DFT results

Task: estimate the PBEsol on HSE06 geometries result for a Re interstitial defect in silicon (Si) (charge 0, spin 1/2, about D2 symmetry, nucleus: Si with 4 Si at 2.35 to 2.36 Å, 5.95 Å from the atom with the most spin, mean of 4 alike) (remark: not a gapped ground state in this method; sensitive to the k-mesh).
Answer: net unpaired spin inside the atomic Voronoi polyhedron 0.010 electrons

Task: estimate the DD-PBE0 on HSE06 geometries result for Cu on Si's site in 4H-SiC (P63mc) (4H polytype, charge -1, spin 1, on the hexagonal site of Si, about C3v symmetry, nucleus: Cu with 4 C at 2.00 to 2.03 Å, part of the defect and with the most spin) (remark: not fully relaxed).
Answer: net unpaired spin inside the atomic Voronoi polyhedron 0.573 electrons

Q: What does r²SCAN on HSE06 geometries give for N on O's site next to N on O's site in monoclinic HfO2 (P21/c) (charge +1, spin 1/2, on the O site with 3 Hf at a mean 2.08 Å and the O site with 3 Hf at a mean 2.08 Å, about C1 symmetry, nucleus: N with 1 N at 1.36 Å and 3 Hf at 2.19 to 2.20 Å, part of the defect, 1.36 Å from the atom with the most spin)?
A: The net unpaired spin inside the atomic Voronoi polyhedron is 0.238 electrons.

Task: estimate the DFT-HSE06 result for substitutional C on the Si site in low quartz (silica) (charge +1, spin 1/2, about C1 symmetry, nucleus: Si with 4 O at 1.61 to 1.62 Å, 4.15 Å from the atom with the most spin).
Answer: net unpaired spin inside the atomic Voronoi polyhedron 0.000 electrons